4H-SiC (P63mc), P on C's site next to interstitial O, 4H polytype, charge -1, Cs symmetry by r²SCAN (remark: the structure may be metastable in r2SCAN) => length of the shortest O–Si bond at the defect center 1.645 Å, total magnetic moment (spin contribution) 0 Bohr magnetons
model SiOCH: methylated a-SiO₂, 2.8 Si-CH₃ nm⁻², 1.4 OH nm⁻², SiH3Cl adsorbed, 1.45 nm² cell by ωB97M-V//r2SCAN+rVV10 (remark: not checked against measurements; one patch of a glass that a learned potential made; the slab may have a lower form) => non-dissociative adsorption energy (negative if bound) -0.47 eV